Simulation summary

non-crystalline InGaZnO₄, O atom (bonded to 2 In, 1 Ga and 1 Zn; 2.91 Å from the defect) at an O vacancy (charge 0; the missing O was bonded to 1 In, 1 Ga and 1 Zn; nearest metals Zn at 1.6 Å, Ga at 1.9 Å, In at 1.9 Å, Ga at 2.6 Å and Ga at 3.0 Å) by LAK on r²SCAN geometries (remark: such values missed their lab check; a learned potential made the glass) -> electric quadrupole coupling constant C_Q of the O-17 nucleus -1.30 MHz